Computed values

CH3NC(CH3)NCH2 adsorbed on Ru(10-15) precovered with 17.7 Si per nm² (1.35 nm² cell) was studied in rev-vdW-DF2 (remark: an adsorbed state may be short-lived; the layer is metastable), where its q_Bader(ads) equals -1.46 e, its adsorption-induced work function shift Δφ equals -0.96 eV and its upper end of the adsorbate's harmonic vibrational spectrum equals 3076 1/cm.

Within rev-vdW-DF2, Mo(N(CH3)2)4 adsorbed on Mo(110) precovered with 5.7 CH3 per nm² (1.75 nm² cell) is found to have a q_Bader(ads) of -0.66 e, an adsorption-induced work function shift Δφ of -0.20 eV and an upper end of the adsorbate's harmonic vibrational spectrum of 3153 1/cm.

N2H4 on Rh(211) with 1.7 hfac nm⁻² preadsorbed (1.78 nm² cell, hfac: hexafluoroacetylacetonate) was studied in rev-vdW-DF2 (remark: the layer rearranges into a higher form than its reference, and a lower one may exist; the layer has a lower arrangement that the search missed; the search may have missed a lower arrangement of the layer), where its q_Bader(ads) equals 0.39 e, its adsorption-induced work function shift Δφ equals -0.38 eV and its upper end of the adsorbate's harmonic vibrational spectrum equals 3403 1/cm.

Within rev-vdW-DF2, O3 adsorbed on the Ir(211) surface precovered with 1.8 × 10^14 CH2CHCH2/cm² (cell cross-section 1.09 nm^2) (remark: a stray imaginary mode, so a lower structure may lie near; an adsorbed state may be short-lived; it may split as it lands) is found to have a q_Bader(ads) of -0.85 e, an adsorption-induced work function shift Δφ of 0.53 eV and an upper end of the adsorbate's harmonic vibrational spectrum of 719 1/cm.